Computed values

Within SevenNet-l3i5 (machine-learned potential), bismuth at the tin position in Hf3C2Sn MAX phase (site fraction 1/6) is found to have a ΔE_sub of 0.53 eV.
Vanadium at the tantalum position (next to 8 Mo and 6 Ta) in Ta3Mo5 (I4mm, No. 107) (site fraction 1/12) was studied in SevenNet-0 (machine-learned potential), where its ΔE_sub equals 0.40 eV.
Within r2SCAN+rVV10+SOC, chlorine at the tellurium position in cobalt monotelluride (P4/nmm, No. 129) (site fraction 1/16) (remark: doubtful: it includes the strain energy of another functional's geometry) is found to have a ΔE_sub of 0.21 eV.
Within r2SCAN+rVV10, chromium at the iron position in ZrFe3B2 (P6/mmm, No. 191) (site fraction 1/18) (remark: doubtful: it includes the strain energy of another functional's geometry) is found to have a ΔE_sub of 0.14 eV.
Within DFT-PBEsol, Te substituting for V in zircon-type LuVO4 (I41/amd) (1 in 8) is found to have a ΔE_sub of 7.09 eV.
In substituting for Sn in SnGe3SeTe3 (Pm) (1 in 4) was studied in DFT-HSE06 (remark: doubtful: it includes the strain energy of another functional's geometry), where its ΔE_sub equals 0.03 eV.
Within PET-MAD-S 1.6 (machine-learned potential), sulfur at the fluorine position (2-fold site) in PdAgF4 (C2/c, No. 15) (site fraction 1/16) is found to have a ΔE_sub of 1.30 eV.
Tantalum at the zirconium position in CaZr2Pd9 (P4/mmm, No. 123) (site fraction 1/4) was studied in DFT-HSE06, where its ΔE_sub equals 1.39 eV.
Within DFT-PBEsol, S substituting for O (site 3 of 3) in Y3BiO3 (P-1) (1 in 12) is found to have a ΔE_sub of 2.75 eV.
Bismuth at the antimony position in Au7AgIn2Sb2 (I4/mmm, No. 139) (site fraction 1/4) was studied in SOGGA11, where its ΔE_sub equals 0.09 eV.
Within DFT-HSE06, calcium at the silver position in chalcopyrite AISe (site fraction 1/8) (remark: doubtful: it includes the strain energy of another functional's geometry) is found to have a ΔE_sub of -2.06 eV.
Niobium at the hafnium position (8-fold site) in Hf5Sn3 (P63/mcm, No. 193) (site fraction 1/20) was studied in optB88-vdW (remark: doubtful: it includes the strain energy of another functional's geometry), where its ΔE_sub equals 0.18 eV.
Within DFT-r2SCAN, Zn substituting for Ga in Cu2InGaTe4 (I-42m) (1 in 4) is found to have a ΔE_sub of 0.02 eV.
N substituting for O in CdO (I4/mcm) (1 in 16) was studied in r2SCAN+D3(BJ), where its ΔE_sub equals 4.75 eV.
Copper at the palladium position in LaPd2Ge (Pnma, No. 62) (site fraction 1/16) was studied in DFT-HSE06 (remark: doubtful: it includes the strain energy of another functional's geometry), where its ΔE_sub equals 1.27 eV.
Within r2SCAN-L, bismuth at the selenium position (site 2 of 5) in Pt5SSe5Te4 (P3m1, No. 156) (site fraction 1/15) (remark: doubtful: it includes the strain energy of another functional's geometry) is found to have a ΔE_sub of 0.00 eV.
Within DFT-PBEsol, cadmium at the zinc position (site 1 of 3) in HgZnTe2 (P1, No. 1) (site fraction 1/6) is found to have a ΔE_sub of 0.05 eV.
Within vdW-DF-cx, aluminum at the zinc position (site 5 of 5) in Cd3Zn5O8 (P3m1, No. 156) (site fraction 1/15) (remark: doubtful: it includes the strain energy of another functional's geometry) is found to have a ΔE_sub of -3.13 eV.
Within GAM, lithium at the zinc position in ZnMn3O7 (R-3, No. 148) (site fraction 1/4) (remark: not the ground state; doubtful: it includes the strain energy of another functional's geometry) is found to have a ΔE_sub of 0.29 eV.
Within WC, sulfur at the selenium position (site 3 of 4) in MgPb2Se3 (P-3m1, No. 164) (site fraction 1/18) (remark: doubtful: it includes the strain energy of another functional's geometry) is found to have a ΔE_sub of -0.11 eV.
Silicon at the carbon position in Ti3AlC (Cmcm, No. 63) (site fraction 1/6) was studied in optPBE-vdW (remark: doubtful: it includes the strain energy of another functional's geometry), where its ΔE_sub equals 2.58 eV.
Lead at the aluminum position in ZrNiCuAl (F-43m, No. 216) (site fraction 1/8) was studied in MACE-MPA-0 (machine-learned potential), where its ΔE_sub equals 1.42 eV.
Within DFT-HSE06, silver at the copper position (next to 10 Cu and 2 Rh) in RhCu8 (I4/mmm, No. 139) (site fraction 1/24) is found to have a ΔE_sub of 0.45 eV.
Within DFT (LDA), germanium at the gallium position in In2GaP2Sb (Imm2, No. 44) (site fraction 1/5) (remark: doubtful: it includes the strain energy of another functional's geometry) is found to have a ΔE_sub of 1.27 eV.
Tin at the aluminum position in ZrNb2Al (P4/mmm, No. 123) (site fraction 1/8) was studied in DFT-PBEsol, where its ΔE_sub equals -0.22 eV.
Within MS0, sulfur at the chlorine position (4-fold site) in potassium trichlorocadmate (Imma, No. 74) (site fraction 1/18) (remark: doubtful: it includes the strain energy of another functional's geometry) is found to have a ΔE_sub of 2.57 eV.
Within rev-vdW-DF2, Zn substituting for Bi (site 2 of 2) in GeBi4Se7 (P-3m1) (1 in 12) is found to have a ΔE_sub of 0.58 eV.
Cadmium at the magnesium position in Mg2In9Bi (P4/mmm, No. 123) (site fraction 1/4) was studied in DFT-r2SCAN, where its ΔE_sub equals 0.31 eV.
Within DFT-HSE06, tellurium at the phosphorus position in Ni5ZnP (P4/mmm, No. 123) (site fraction 1/4) (remark: doubtful: it includes the strain energy of another functional's geometry) is found to have a ΔE_sub of 2.25 eV.
Within DFT-PBEsol, sulfur at the selenium position in Cu2PSe4 (I-42m, No. 121) (site fraction 1/20) is found to have a ΔE_sub of -0.30 eV.
Within WC, arsenic at the tellurium position (site 1 of 2) in Pb5S2Te3 (C2/m, No. 12) (site fraction 1/9) (remark: doubtful: it includes the strain energy of another functional's geometry) is found to have a ΔE_sub of 1.21 eV.
Sc substituting for Ag in delafossite AgInO2 (R-3m) (1 in 7) was studied in BLYP (remark: doubtful: it includes the strain energy of another functional's geometry), where its ΔE_sub equals -2.75 eV.